DFT results

Q: What does r2SCAN+rVV10 give for the etch step (*O)2SiF2 + ClF3(g) → (*O)SiF3 + *OClF2 (ClF3 breaking the Si-O back bond; once the site has reacted with 1 HF) on noncrystalline SiO2 surface with 4.1 OH per 100 Å² (at the Si that starts bonded to F at 1.57, F at 1.58, O at 1.60 and O at 1.61 Å, whose 1.61 Å bond breaks, 1.45 nm² cell) (remark: one patch of a glass that a learned potential made; one site of one small amorphous model; the surface is metastable, as it has a lower form)?
A: The ZPE(TS) − ZPE(adsorbed reactant) is 0.00 eV, the ΔZPE (separated reactants → TS) is 0.02 eV, the ΔZPE for reactant adsorption is 0.02 eV and the zero-point term in the energy of reaction, referenced to the separated reactants is 0.01 eV.